DFT results

DFT-HSE06 run on K2TlBr3(010) [Immm, #71], film 6.5 angstroms in thickness finished: γ_surf = 0.09 J/m^2